Calculated properties

Calculations on triclinic Li₃Mn₂P₄O₁₄ [#1] with r2SCAN yield a bulk modulus of 72 GPa.